First-principles data

- Pt(CH3)3Cp adsorbed on Si-terminated PtSi(011) (axes b < a < c) precovered with 5.7 Cl per nm², 1.58 nm² cell: rev-vdW-DF2 net Bader charge of the adsorbate 0.10 e, adsorption-induced work function change -0.30 eV, harmonic ν<sub>max</sub> of the adsorbate 3161 cm⁻¹